Calculated properties

Compound; Symmetry; Method; Remark; Result
Zr3O; R-3c; DFT-r2SCAN; -; "ratio of the second-greatest to the greatest of the three principal plasma energies 0.65; share of sunlight that a flat surface absorbs 45 %; transmittance of daylight through a film 10 nm thick 22 %; plasmonic quality −ε1/ε2 at 633 nm 0.00; reflectance at 633 nm 54 %; contrast of the reflectance between polarisations at 633 nm 10 points"
HfZr2C2; Fddd; DFT-r2SCAN; -; "ratio of the second-greatest to the greatest of the three principal plasma energies 0.76; share of sunlight that a flat surface absorbs 51 %; transmittance of daylight through a film 10 nm thick 35 %; plasmonic quality −ε1/ε2 at 633 nm 0.00; reflectance at 633 nm 47 %; contrast of the reflectance between polarisations at 633 nm 8 points"
Th3Ni3Sn4; I-43d; DFT-r2SCAN; -; "ratio of the second-greatest to the greatest of the three principal plasma energies 1; share of sunlight that a flat surface absorbs 47 %; transmittance of daylight through a film 200 nm thick 0.00 %; plasmonic quality −ε1/ε2 at 555 nm 0.00; reflectance at 555 nm 53 %; contrast of the reflectance between polarisations at 555 nm 0 points"
ZrFe3Ge2; P6_3/mmc; DFT-r2SCAN; -; "ratio of the second-greatest to the greatest of the three principal plasma energies 1; share of sunlight that a flat surface absorbs 43 %; transmittance of daylight through a film 10 nm thick 26 %; plasmonic quality −ε1/ε2 at 300 nm 0.00; reflectance at 300 nm 39 %; contrast of the reflectance between polarisations at 300 nm 3 points"
Ta3GaC2; P6_3/mmc; DFT-r2SCAN; -; "ratio of the second-greatest to the greatest of the three principal plasma energies 1; share of sunlight that a flat surface absorbs 42 %; transmittance of daylight through a film 10 nm thick 10 %; plasmonic quality −ε1/ε2 at 633 nm 0.00; reflectance at 633 nm 60 %; contrast of the reflectance between polarisations at 633 nm 2 points"
Ta8W; I4/mmm; r2SCAN+rVV10; -; "ratio of the second-greatest to the greatest of the three principal plasma energies 0.77; share of sunlight that a flat surface absorbs 33 %; transmittance of daylight through a film 10 nm thick 37 %; plasmonic quality −ε1/ε2 at 1064 nm 3.47; reflectance at 1064 nm 92 %; contrast of the reflectance between polarisations at 1064 nm 1 points"
2H-niobium ditelluride; -; DFT-r2SCAN; -; "ratio of the second-greatest to the greatest of the three principal plasma energies 1; share of sunlight that a flat surface absorbs 64 %; transmittance of daylight through a film 10 nm thick 36 %; plasmonic quality −ε1/ε2 at 633 nm 0.00; reflectance at 633 nm 36 %; contrast of the reflectance between polarisations at 633 nm 4 points"
Ag2CuSbSe4; I-4; DFT-r2SCAN; only rough, in a semimetal; ratio of the second-greatest to the greatest of the three principal plasma energies 0.76
CaAgAs; P-62m; DFT-r2SCAN; only rough, in a semimetal; ratio of the second-greatest to the greatest of the three principal plasma energies 0.58
ThAu2Si2; I4/mmm; DFT-r2SCAN; -; "ratio of the second-greatest to the greatest of the three principal plasma energies 1; share of sunlight that a flat surface absorbs 44 %; transmittance of daylight through a film 10 nm thick 18 %; plasmonic quality −ε1/ε2 at 633 nm 0.00; reflectance at 633 nm 53 %; contrast of the reflectance between polarisations at 633 nm 3 points"
HfTiIr; Imma; DFT-r2SCAN; -; "ratio of the second-greatest to the greatest of the three principal plasma energies 0.88; share of sunlight that a flat surface absorbs 43 %; transmittance of daylight through a film 200 nm thick 0.00 %; plasmonic quality −ε1/ε2 at 555 nm 0.00; reflectance at 555 nm 53 %; contrast of the reflectance between polarisations at 555 nm 3 points"
CaCu6Ge2; P4/mmm; DFT-r2SCAN; -; "ratio of the second-greatest to the greatest of the three principal plasma energies 1; share of sunlight that a flat surface absorbs 34 %; transmittance of daylight through a film 200 nm thick 0.00 %; plasmonic quality −ε1/ε2 at 555 nm 0.51; reflectance at 555 nm 59 %; contrast of the reflectance between polarisations at 555 nm 15 points"